{"formula": "Sc₂Y₂As₂BiSb", "sg": "Pm, #6", "xc": "PET-OMat-S (machine-learned potential)", "E_mix (ref. ScYAsSb and ScYAsBi, both R3m) [meV/atom]": 1.803}